Q: What does r²SCAN+rVV10 give for Ga2LaP3 in Pmc21, No. 26?
A: The V/N is 22.3 Å^3/atom.